First-principles data

YAG (Y3Al5O12) (Ia-3d), Cd on Y's site
functional: DD-RSH-CAM
remark: this charge state isn't settled
shortest Cd–O bond length, q = +3: 2.27 Å
off-center distance of the Cd dopant, charge state +3: 0.31 Å
shortest Cd–O bond length, q = +2: 2.22 Å
off-center distance of the Cd dopant, charge state +2: 0.32 Å

ferroelectric SrBi2Ta2O9, Cd_Sr
functional: HSE06
remark: this charge state isn't settled
shortest Cd–O bond length, q = +2: 2.25 Å
off-center distance of the Cd dopant, charge state +2: 0.32 Å